DFT results

Ba3Ir2Ga (space group Cm), (011) surface
functional: r2SCAN
surface energy: 0.47 J/m2

NiAs-type IrSn (space group P63/mmc, no. 194), (10-10) surface plane
functional: PBE
surface energy: 1.13 J/m2

monoclinic ordered GeTe0.5Se0.5S (space group C2, no. 5), (20-1) surface plane
functional: r2SCAN+rVV10
surface energy: 0.59 J/m2

cubic LuNi2Ga (space group Fm-3m, no. 225), (111) surface plane, no spin
functional: r2SCAN
surface energy: 1.20 J/m2

hexagonal Ca2Ir2I (space group P-6m2, no. 187), (0001) surface plane
functional: r2SCAN
surface energy: 0.30 J/m2

orthorhombic NaTl3OBr2 (space group Imm2, no. 44), (010) surface plane
functional: rev-vdW-DF2
surface energy: 0.05 J/m2

RbPt2Ge2 (space group I4/mmm), (001) surface
functional: r2SCAN
surface energy: 0.33 J/m2

cubic scandium fluoride (space group Pm-3m, no. 221), (110) surface plane
functional: r2SCAN
surface energy: 0.82 J/m2

orthorhombic boron nitride (space group Fmm2, no. 42), (010) surface plane
functional: r2SCAN+D4
surface energy: 0.17 J/m2

monoclinic Rb3Cu4Se4 (space group C2/m, no. 12), (40-1) surface plane
functional: PBE
surface energy: 0.19 J/m2

monoclinic RbTl2F3 (space group C2/c, no. 15), (150) surface plane
functional: r2SCAN+rVV10
remark: perhaps lowered by a distortion
surface energy: 0.22 J/m2

orthorhombic aluminum antimonate (space group Pnc2, no. 30), (010) surface plane
functional: r2SCAN+rVV10
surface energy: 2.26 J/m2